formula, system, theory, remark, quadrupole coupling C_Q of ²H [MHz], field-gradient asymmetry η
amorphous InGaZnO4 of low density (4.75 g/cm³), "H atom (neighbours In at 1.88 Å (which has 5 O), In at 2.05 Å (5 O); nearest O at 2.49 and 2.51 Å) at interstitial H (charge -1; as H on metal; nearest metals In at 1.9 Å, In at 2.1 Å, In at 2.8 Å, In at 2.8 Å and Zn at 2.9 Å)", HSE06 on r2SCAN geometries, "such values missed their lab check, which had only other elements; a learned potential made the glass; the structure isn't a minimum in HSE06; usually not the lowest form at this charge", 0.037, 0.78